With rigid-ion Morse (force field), we obtain for the (010) surface of MgZn2O3 in Imm2 (9.8 Å film) a surface formation energy of 1.28 J m-2.
Calculations on the (100) face of HfCo2Si2 in I4/mmm (5.5 Å slab) with PBE yield a surface formation energy of 2.65 J m-2.